DFT results

| Crystal | Space group | Method | Result |
|---|---|---|---|
| ZnSn2O5 | Cmcm | DFT-r2SCAN | number of 3d electrons per zinc atom in filled states 10; DOS-weighted average of E − E_VBM over occupied Zn 3d states -4.30 eV; number of 5s electrons per tin atom in filled states 0.6; DOS-weighted average of E − E_VBM over occupied Sn 5s states -6.80 eV; number of 5p electrons per tin atom in filled states 0.9; DOS-weighted average of E − E_VBM over occupied Sn 5p states -4.14 eV |
| SrLaIr | P21/m | DFT-r2SCAN | number of 5d electrons per lanthanum atom in filled states 2.2; barycentre of the filled part of the La 5d band referenced to the Fermi energy -2.14 eV; number of 4f electrons per lanthanum atom in filled states 0.2; barycentre of the filled part of the La 4f band referenced to the Fermi energy -2.04 eV; number of 5d electrons per iridium atom in filled states 8.3; barycentre of the filled part of the Ir 5d band referenced to the Fermi energy -2.20 eV |
| NiCuSi | P63/mmc | DFT-r2SCAN | number of 3d electrons per nickel atom in filled states 9.0; barycentre of the filled part of the Ni 3d band referenced to the Fermi energy -2.77 eV; number of 3d electrons per copper atom in filled states 9.7; barycentre of the filled part of the Cu 3d band referenced to the Fermi energy -3.98 eV; number of 3p electrons per silicon atom in filled states 3.2; barycentre of the filled part of the Si 3p band referenced to the Fermi energy -5.07 eV |
| Sc5Pd3 | P63/mcm | DFT-r2SCAN | number of 3d electrons per scandium atom in filled states 1.8; barycentre of the filled part of the Sc 3d band referenced to the Fermi energy -1.75 eV; number of 4d electrons per palladium atom in filled states 9.3; barycentre of the filled part of the Pd 4d band referenced to the Fermi energy -3.80 eV |
| NaClO4·H2O | C2/c | DFT-r2SCAN | number of 1s electrons per hydrogen atom in filled states 0.3; DOS-weighted average of E − E_VBM over occupied H 1s states -6.07 eV; number of 3p electrons per chlorine atom in filled states 1.4; DOS-weighted average of E − E_VBM over occupied Cl 3p states -7.15 eV; number of 2p electrons per oxygen atom in filled states 4.8; DOS-weighted average of E − E_VBM over occupied O 2p states -2.65 eV |
| UZrSe4 | C2/m | r2SCAN+rVV10 | number of 6d electrons per uranium atom in filled states 2.4; number of 5f electrons per uranium atom in filled states 2.9; barycentre of the filled part of the U 5f band referenced to the Fermi energy -1.13 eV; number of 4d electrons per zirconium atom in filled states 2.6; number of 4p electrons per selenium atom in filled states 4.4; barycentre of the filled part of the Se 4p band referenced to the Fermi energy -2.99 eV |
| Ni4Sn3Sb9 | Cm | DFT-r2SCAN | number of 5s electrons per antimony atom in filled states 1.7; barycentre of the filled part of the Sb 5s band referenced to the Fermi energy -9.57 eV; number of 5p electrons per antimony atom in filled states 3.3; barycentre of the filled part of the Sb 5p band referenced to the Fermi energy -3.47 eV |
| K2Fe(CO3)2 | C2/m | r2SCAN+U | number of 3p electrons per potassium atom in filled states 6.0; DOS-weighted average of E − E_VBM over occupied K 3p states -12.93 eV; number of 3d electrons per iron atom in filled states 6.2; DOS-weighted average of E − E_VBM over occupied Fe 3d states -3.36 eV; number of 2p electrons per carbon atom in filled states 1.4; DOS-weighted average of E − E_VBM over occupied C 2p states -7.31 eV |
| La3MgGa2 | P-3m1 | DFT-r2SCAN | number of 4p electrons per gallium atom in filled states 2.1; barycentre of the filled part of the Ga 4p band referenced to the Fermi energy -1.30 eV |
| RbKNaAs | P-3m1 | r2SCAN+rVV10 | number of 4p electrons per arsenic atom in filled states 4.8; DOS-weighted average of E − E_VBM over occupied As 4p states -0.48 eV |
| In3Sn | I4/mmm | DFT-r2SCAN | number of 5p electrons per tin atom in filled states 2.3; barycentre of the filled part of the Sn 5p band referenced to the Fermi energy -3.09 eV |
| ordered W0.5Mo0.5Te0.5SeS0.5 | P3m1 | r2SCAN+rVV10 | number of 5p electrons per tellurium atom in filled states 4.1; barycentre of the filled part of the Te 5p band referenced to the Fermi energy -3.46 eV; number of 4p electrons per selenium atom in filled states 4.2; barycentre of the filled part of the Se 4p band referenced to the Fermi energy -3.89 eV; number of 3p electrons per sulfur atom in filled states 4.3; barycentre of the filled part of the S 3p band referenced to the Fermi energy -4.37 eV |
| huntite-type erbium ferroborate | R32 | r2SCAN+U | number of 5d electrons per erbium atom in filled states 1.1; DOS-weighted average of E − E_VBM over occupied Er 5d states -3.51 eV; number of 3d electrons per iron atom in filled states 5.6; DOS-weighted average of E − E_VBM over occupied Fe 3d states -5.82 eV; number of 2p electrons per boron atom in filled states 1.0; DOS-weighted average of E − E_VBM over occupied B 2p states -4.84 eV |
| CCOC | I4/mmm | r2SCAN+U | number of 3d electrons per copper atom in filled states 9.2; DOS-weighted average of E − E_VBM over occupied Cu 3d states -3.65 eV; number of 2p electrons per oxygen atom in filled states 5.3; DOS-weighted average of E − E_VBM over occupied O 2p states -2.76 eV; number of 3p electrons per chlorine atom in filled states 5.7; DOS-weighted average of E − E_VBM over occupied Cl 3p states -3.29 eV |
| CoCl2·6H2O | C2/m | r2SCAN+U+rVV10 | number of 3p electrons per chlorine atom in filled states 5.6; DOS-weighted average of E − E_VBM over occupied Cl 3p states -1.41 eV |
| Ba3Cu2P4 | C2/m | DFT-r2SCAN | number of 5p electrons per barium atom in filled states 6.0; barycentre of the filled part of the Ba 5p band referenced to the Fermi energy -14.10 eV; number of 3d electrons per copper atom in filled states 9.7; barycentre of the filled part of the Cu 3d band referenced to the Fermi energy -3.80 eV; number of 3p electrons per phosphorus atom in filled states 4.2; barycentre of the filled part of the P 3p band referenced to the Fermi energy -3.79 eV |